formula & symmetry & case & functional & largest on-site spin moment [μB] \\
\hline
LaAlGeO5 & #15 & V_Al^0 center, supercell of 48 atoms & r²SCAN & 0.667 \\
Cs4RuO4 & #12 & (010) facet, 13.2 Å slab & HISS & 1.193 \\